Computed values

Q: What does r2SCAN meta-GGA give for PdAu2Sn2 (space group C2/c)?
A: The Bader partial charge averaged over Pd sites is -0.46 e, the Bader partial charge averaged over Au sites is -0.46 e and the Bader partial charge averaged over Sn sites is 0.69 e.

Q: What does r²SCAN+U give for FeSb(P2O7)2 (space group Pna21)?
A: The Bader partial charge averaged over Fe sites is 2.13 e, the Bader partial charge averaged over Sb sites is 3.29 e, the Bader partial charge averaged over P sites is 3.91 e and the Bader partial charge averaged over O sites is -1.50 e.

Q: What does r2SCAN meta-GGA give for Sr2In3Ga4Al (space group P-4m2)?
A: The Bader partial charge averaged over Sr sites is 1.39 e, the Bader partial charge averaged over In sites is -0.28 e, the Bader partial charge averaged over Ga sites is -0.62 e and the Bader partial charge averaged over Al sites is 0.52 e.

Q: What does r²SCAN+U give for La2MnRhO6 (space group C2/m)?
A: The Bader partial charge averaged over La sites is 2.15 e, the Bader partial charge averaged over Mn sites is 1.81 e, the Bader partial charge averaged over Rh sites is 1.34 e and the Bader partial charge averaged over O sites is -1.24 e.

Q: What does r2SCAN meta-GGA give for Ba2PdH2S10O34 (space group P-1)?
A: The Bader partial charge averaged over Ba sites is 1.80 e, the Bader partial charge averaged over Pd sites is 1.07 e, the Bader partial charge averaged over H sites is 0.70 e, the Bader partial charge averaged over S sites is 3.97 e and the Bader partial charge averaged over O sites is -1.35 e.

Task: estimate the r2SCAN meta-GGA result for Pd6InGe (space group P4/mmm).
Answer: Bader partial charge averaged over Pd sites -0.23 e, Bader partial charge averaged over In sites 0.85 e and Bader partial charge averaged over Ge sites 0.50 e

Q: What does r2SCAN meta-GGA give for Zr2PdSb (space group P21/m)?
A: The Bader partial charge averaged over Zr sites is 1.51 e, the Bader partial charge averaged over Pd sites is -1.70 e and the Bader partial charge averaged over Sb sites is -1.32 e.

Task: estimate the r²SCAN+rVV10 result for Y2ZnTe4 (space group Pnma).
Answer: Bader partial charge averaged over Y sites 1.88 e, Bader partial charge averaged over Zn sites 0.60 e and Bader partial charge averaged over Te sites -1.09 e

Task: estimate the r²SCAN+rVV10 result for C15H13N3OS2 (space group P-1).
Answer: Bader partial charge averaged over C sites 0.22 e, Bader partial charge averaged over H sites 0.11 e, Bader partial charge averaged over O sites -1.23 e, Bader partial charge averaged over N sites -1.31 e and Bader partial charge averaged over S sites 0.23 e

Q: What does r2SCAN meta-GGA give for Zr3Ru4Zn (space group R-3m)?
A: The Bader partial charge averaged over Zr sites is 1.55 e, the Bader partial charge averaged over Ru sites is -1.20 e and the Bader partial charge averaged over Zn sites is 0.14 e.

Q: What does r2SCAN meta-GGA give for TiMoB2 (space group Amm2)?
A: The Bader partial charge averaged over Ti sites is 1.46 e, the Bader partial charge averaged over Mo sites is 0.47 e and the Bader partial charge averaged over B sites is -0.96 e.

Q: What does r2SCAN meta-GGA give for Ni2Cu6Au (space group R-3m)?
A: The Bader partial charge averaged over Ni sites is 0.00 e, the Bader partial charge averaged over Cu sites is 0.10 e and the Bader partial charge averaged over Au sites is -0.57 e.

Q: What does r2SCAN meta-GGA give for Li4Pt2CdZn (space group P-4m2)?
A: The Bader partial charge averaged over Li sites is 0.85 e, the Bader partial charge averaged over Pt sites is -1.68 e, the Bader partial charge averaged over Cd sites is -0.11 e and the Bader partial charge averaged over Zn sites is 0.06 e.

Q: What does r2SCAN meta-GGA give for Y2Pt4CuP3 (space group P-4m2)?
A: The Bader partial charge averaged over Y sites is 1.84 e, the Bader partial charge averaged over Pt sites is -0.79 e, the Bader partial charge averaged over Cu sites is 0.13 e and the Bader partial charge averaged over P sites is -0.22 e.

Q: What does r2SCAN meta-GGA give for PdAgAu2 (space group P4/mmm)?
A: The Bader partial charge averaged over Pd sites is 0.06 e, the Bader partial charge averaged over Ag sites is 0.23 e and the Bader partial charge averaged over Au sites is -0.14 e.

Task: estimate the r²SCAN+rVV10 result for Ti5Te6Se2 (space group C2/m).
Answer: Bader partial charge averaged over Ti sites 1.46 e, Bader partial charge averaged over Te sites -0.88 e and Bader partial charge averaged over Se sites -1.02 e

Q: What does r2SCAN meta-GGA give for Sc2UO6 (space group P42/mnm)?
A: The Bader partial charge averaged over Sc sites is 2.14 e, the Bader partial charge averaged over U sites is 3.02 e and the Bader partial charge averaged over O sites is -1.22 e.

Task: estimate the r2SCAN meta-GGA result for Mg2Ag2Au5 (space group P-1).
Answer: Bader partial charge averaged over Mg sites 1.62 e, Bader partial charge averaged over Ag sites -0.08 e and Bader partial charge averaged over Au sites -0.62 e

Q: What does r2SCAN meta-GGA give for Zr2NiGa8 (space group P4/mmm)?
A: The Bader partial charge averaged over Zr sites is 1.33 e, the Bader partial charge averaged over Ni sites is -0.56 e and the Bader partial charge averaged over Ga sites is -0.26 e.

Q: What does r²SCAN+rVV10 give for UO2(H2AsO4)2·H2O (space group C2/c)?
A: The Bader partial charge averaged over U sites is 3.12 e, the Bader partial charge averaged over H sites is 0.65 e, the Bader partial charge averaged over As sites is 2.86 e and the Bader partial charge averaged over O sites is -1.16 e.

Q: What does r²SCAN+rVV10 give for BaLaIr (space group P-3m1)?
A: The Bader partial charge averaged over Ba sites is 0.85 e, the Bader partial charge averaged over La sites is 1.20 e and the Bader partial charge averaged over Ir sites is -2.04 e.

Task: estimate the r2SCAN meta-GGA result for Na2Bi4O7 (space group C2/c).
Answer: Bader partial charge averaged over Na sites 0.88 e, Bader partial charge averaged over Bi sites 1.76 e and Bader partial charge averaged over O sites -1.26 e

Q: What does r2SCAN meta-GGA give for Hf3TiIn2C2 (space group P3m1)?
A: The Bader partial charge averaged over Hf sites is 1.60 e, the Bader partial charge averaged over Ti sites is 1.50 e, the Bader partial charge averaged over In sites is -0.89 e and the Bader partial charge averaged over C sites is -2.26 e.

Q: What does r²SCAN+U give for CuMgPtO4 (space group Imma)?
A: The Bader partial charge averaged over Cu sites is 1.20 e, the Bader partial charge averaged over Mg sites is 1.75 e, the Bader partial charge averaged over Pt sites is 1.58 e and the Bader partial charge averaged over O sites is -1.13 e.